Computed values

According to ωB97M-V/SMD//B3LYP-D4, the aq. reaction producing H₂O + B(OH)₂(OOH) from B(OH)₃ + H₂O₂ (1 molar in pure water, molecules treated as undissociated, explicit solvent omitted) (remark: checked against only a few measurements) has a Gibbs energy of reaction at 25 °C of 16.8 kJ/mol and an electronic energy of reaction of 6.7 kJ/mol. At the LDA level, a 3-layer stack of H-MoTe2 in AbA BcB CbC stacking (sites lettered from the bottom, anions in capitals) (remark: not checked against measurements) shows a spacing between the facing atomic planes of layers 1 and 2 (from the bottom) of 3.336 Å and a spacing between the facing atomic planes of layers 2 and 3 (from the bottom) of 3.281 Å. At the HISS level, interstitial H at the interfaces of Si₃N₄ on both polar surfaces of GaN (5.4 Å into the GaN from interface 2, the N face, (000-1), of GaN against Si3N4, bonded to 1 Ga + 1 N at charge +1, bonded to 3 Ga at charge -1) (remark: one site in one model; the H stays a proton, with its electrons on the stack's own atoms; the same calculation in HSE06 missed its lab check) shows an effective correlation energy U (charge 0) of -1.51 eV. At the PBEsol level, the L12 Al3Sc(111) / Si-terminated fluorite NiSi2(111) junction (listed from the bottom up, matched at 3:7 surface cells, strained by up to 0.3%, each crystal's close-packed rows turned from the last one's by 11°) (remark: the same calculation in r2SCAN missed its lab check; an idealized interface) shows a work of adhesion (between the lower Al3Sc and the upper NiSi2) of 2.02 J/m². At the LC-ωPBE-D3(BJ)/SMD//B3LYP-D4 with no outer waters level, the aqueous conversion of [Sb(C3H2O4)(OH)(H2O)] (seesaw, singlet, ligand bound by 2 carboxyl O) to [Sb(C3H2O4)(OH)] (trigonal pyramidal, singlet, ligand bound by 2 carboxyl O) (balanced by liquid water; ligand, in any protonation state: malonate) (remark: not checked against measurements) shows a standard Gibbs energy change at 25 °C of -0.3 kJ/mol. At the r2SCAN+rVV10 level, w-AlN with a 180° domain wall on (21-30) (an IDB* broken by a kink at every 2.5 cells, which steps forward by shifting these kinks along, with both directions across the polar axis strained by +4%) shows a mean bond length of Al (inside a domain) of 1.927 Å, a mean bond length of Al (at the wall) of 1.924 Å and a mean bond length of Al (at the moving wall's transition state) of 1.931 Å. According to harmonic transition-state theory on RPBE//rev-vdW-DF2, SiHI₃* → SiI₃* + H* on the Si-terminated CoSi₂(111) surface (remark: the saddle is mainly another motion than the bond's breaking) has a log10 of the backward rate constant in s⁻¹ (300 °C, per site at unit coverages) of 1.0 and a log10 of the reaction probability per collision from the gas (300 °C) of -11.1. According to LAK + defect scattering theory, Alᵢ in ZrAl₃ in Pm-3m, #221 (remark: not checked against measurements; another form may be the real one) has a residual resistivity in the dilute limit of 15.1 μΩ cm per at.%. According to a collision-limit estimate on ωB97M-V//PBE0-D3(BJ), the gas-phase reaction MoO2I2 → MoOI2 + O (remark: not checked against measurements; unsure, as CCSD(T) disagrees) has a log10 of an upper bound on the high-pressure rate constant in s⁻¹ (200 °C) of -42.9, a log10 of an upper bound on the high-pressure rate constant in s⁻¹ (300 °C) of -32.3 and a log10 of an upper bound on the high-pressure rate constant in s⁻¹ (400 °C) of -24.8. According to rev-vdW-DF2, a CHCHNH surface species on NiSi(010) with Ni and Si in the outermost layer (axis lengths b < a < c) has a N-H bond length within the adsorbate of 1.02 Å. According to r2SCAN with half a core hole, an O atom (of a hydroxyl; neighbours Ga at 1.91 Å (which has 4 O), Zn at 2.08 Å (5 O), In at 2.57 Å (6 O); H at 0.997 Å; 1.0 Å from the defect) at interstitial H (charge +1; as a hydroxyl; nearest metals Ga at 2.3 Å, Ga at 2.5 Å, Zn at 2.7 Å, Ga at 3.3 Å and In at 3.3 Å) in amorphous In-Ga-Zn oxide (In:Ga:Zn = 2:1:2) (1 eV broadening, energy scale calibrated to ZnO's measured peak) (remark: such values missed their lab check; a learned potential made the glass; includes a lasting rearrangement of the glass) has an onset of the O K-edge absorption (where the cross-section reaches 0.25 Mb) of 534.00 eV, a centroid of the O K-edge absorption (over 528 to 548 eV) of 540.34 eV, a peak energy of the O K-edge absorption (1st of 3 peaks) of 537.9 eV, a peak energy of the O K-edge absorption (2nd of 3 peaks) of 540.0 eV and a peak energy of the O K-edge absorption (3rd of 3 peaks) of 544.5 eV. According to DD-PBE0 on HSE06 geometries, a nearest-neighbor B(Si)–Pt(Si) pair in c-Si (charge 0, spin 1/2, about C3v symmetry, nucleus: Si with 4 Si at 2.35 to 2.40 Å, 3.64 Å from the atom with the most spin, mean of 3 alike) (remark: the isotropic part lacks core polarization) has an isotropic ²⁹Si hyperfine coupling a of -30.3 MHz and an axial ²⁹Si hyperfine coupling b (A∥ = a + 2b) of -5.56 MHz. According to HSE06 on r2SCAN geometries, an O atom (bonded to 2 In, 1 Ga and 1 Zn at 2.05 to 2.17 Å) in amorphous In-Ga-Zn oxide (In:Ga:Zn = 4:1:1) (defect-free, quenched sample 1) (remark: such values missed their lab check; a learned potential made the glass) has a quadrupole coupling C_Q of ¹⁷O of -2.30 MHz. At the PBEsol level, randomly distributed Zr vacancies in ZrSi₂ in Cmcm, #63 (2.9 defects per 100 lattice sites, i.e. 9% of the Zr sublattice) shows a shortest distance from Zr to the nearest Zr of 3.44 Å, a shortest distance from Zr to the nearest Si of 2.62 Å and a shortest distance from Si to the nearest Si of 2.31 Å. According to r2SCAN, a nearest-neighbor F(O)–V(O) pair in monoclinic HfO₂ (at O sites with 3 Hf neighbors (average 2.08 Å) and 3 Hf neighbors (average 2.08 Å), spin moment 0 μB in the +3 charge state and 1 μB in the +2 charge state) (remark: the pair isn't bound at some charges; the host also self-traps holes; such barriers missed their lab check, and real ones can be far lower) has a classical capture barrier from the configuration-coordinate curves (hole capture at charge +2) of 0.50 eV and a Marcus capture barrier (hole capture at charge +2) of 0.44 eV. At the PBE0-D3(BJ)/SMD//B3LYP-D4 level, the aqueous cleavage of the Si-O bond of SiH-O at a corner of the cage Si4O6, whose other corners bear H (a cluster model of hydrogen silsesquioxane) by HF2⁻ (associative pathway, 3 additional explicit waters, etchant concentration 1 mol/L) (remark: this method missed its lab check; the change with temperature is unreliable; rough, as its top isn't a saddle) shows a log10 of the Eyring rate per bond in s⁻¹ (80 °C, 1 mol/L of etchant) of 6.5. According to harmonic transition-state theory on RPBE//rev-vdW-DF2, SiHCl₃(ads) → SiCl₃(ads) + H(ads) on the Mo(111) surface (remark: it probably has a faster way to split; the saddle is mainly another motion than the bond's breaking; further bonds break past the saddle) has a log10 of the backward rate constant in s⁻¹ (300 °C, per site at unit coverages) of -7.5 and a log10 of the reaction probability per collision from the gas (300 °C) of -5.3. At the ωB97M-V//ωB97X-D3(BJ) level, gaseous MoF⁻ (anion of: molybdenum monofluoride) (remark: a ground state's spin is unsure) shows a ground-state spin multiplicity of 5. At the r2SCAN+rVV10//rev-vdW-DF2 level, adsorbed SiH₃CH₂CHCH₂ on the Ni-terminated (100) surface of δ-Ni₂Si (axis convention b < a < c) (remark: the same calculation in rev-vdW-DF2 missed its lab check) shows an adsorption energy (negative if bound) of -3.18 eV and a formation energy (against CH4(g), SiH4(g) and H2(g)) of 0.22 eV. At the ωB97M-V//ωB97X-D3(BJ) level, the gas-phase reaction SiCl3(CH2CH2CH3) + HOSiH2OSiH2OH → SiCl2(CH2CH2CH3)(OSiH2OSiH2OH) + HCl (path: proton relay through the neighboring OH; second reactant: a molecular model of a pair of neighbouring silanols; surface modeled: silica) shows a Eckart tunneling factor at the highest transition state (100 °C) of 1.1, a Eckart tunneling factor at the highest transition state (200 °C) of 1.1, a Eckart tunneling factor at the highest transition state (300 °C) of 1 and a Eckart tunneling factor at the highest transition state (400 °C) of 1. According to RPBE//rev-vdW-DF2, the elementary step RuF₅* + H* → RuF₄* + HF* on Ru(0001) (remark: probably too high; only an estimate, as no saddle converged) has an activation barrier from the separately adsorbed reactants of 1.58 eV. According to r2SCAN, an O atom (bonded to 1 In and 2 Ga; to 1 In, 2 Ga and 1 Zn without the defect; 2.60 Å from the defect) at interstitial H (charge -1; as a hydroxyl; nearest metals Ga at 2.4 Å, Zn at 2.6 Å, Ga at 2.6 Å, Ga at 2.6 Å and In at 2.9 Å) in amorphous In-Ga-Zn oxide (In:Ga:Zn = 2:1:1) (remark: not checked against measurements; a learned potential made the glass; the structure isn't a minimum in HSE06; metals trap two of the electrons, and in HSE06 such forms are almost never as stable as charge +1; includes a lasting rearrangement of the glass; without the cell's charged background, about 0.2 eV higher per unit of positive charge; with the core hole its sign may differ) has an initial-state O 1s binding-energy shift (relative to its element's mean in the defect-free film) of 0.02 eV and an initial-state O 1s binding-energy shift (relative to the same atom without the defect) of -0.34 eV. According to r2SCAN, amorphous InGaZnO₄ containing an O_i defect (q = -1, bond distances in Å: O-Zn 1.95, O-Zn 2.02, O-Ga 2.09) (remark: a learned potential made the glass) has a Bader charge of that O of -0.91 e. At the r2SCAN-D4//PBE0-D3(BJ) level, the gas-phase reaction Ti(tBu)(OMe)3 → TiH(OMe)3 + Me2C=CH2 (remark: not checked against measurements) shows an activation enthalpy at 298 K (one step) of 143.2 kJ/mol.